DFT results

r2SCAN run on diamond-cubic germanium, nitrogen–tin defect pair (N(Ge)–Sn(Ge)), defect charge +1, lattice constants taken from experiment (remark: such values missed their lab check; one k-point can split like atoms by about 0.3 eV) finished: ΔE_B(Ge 2p) relative to the perfect crystal (initial state, mean of 3 atoms 2.7 Å from the defect centre) = 1.01 eV, ΔE_B(Ge 2p) relative to the perfect crystal (initial state, mean of 3 atoms 3.3 Å from the defect centre) = 0.14 eV, ΔE_B(Ge 2p) relative to the perfect crystal (initial state, mean of 5 atoms 4.0 Å from the defect centre) = 0.29 eV, ΔE_B(Ge 2p) relative to the perfect crystal (initial state, mean of 3 atoms 4.8 Å from the defect centre) = 0.23 eV
r2SCAN run on α-quartz germanium oxide, substitutional sulfur on the oxygen site (S(O)), in the q = 0 charge state (remark: such values missed their lab check) finished: initial-state Ge 2p core-level binding energy shift relative to the pristine crystal for an atom 3.1 Å from the defect center = 0.04 eV, ΔE_B(O 1s) relative to the perfect crystal (initial state, mean of 2 atoms 3.2 Å from the defect centre) = 0.00 eV, mean O 1s BE shift vs. defect-free bulk in the initial-state approximation (2 atoms 3.4 Å from the defect centre, lower-valued of 2 groups at this distance) = 0.03 eV, O 1s BE(defective) − BE(pristine), initial state only, single atom, higher-valued of 2 kinds of site at 3.4 Å from the defect centre = 0.12 eV, initial-state Ge 2p core-level binding energy shift relative to the pristine crystal for an atom 3.4 Å from the defect center = 0.04 eV, initial-state O 1s core-level binding energy shift relative to the pristine crystal for an atom 3.5 Å from the defect center = 0.07 eV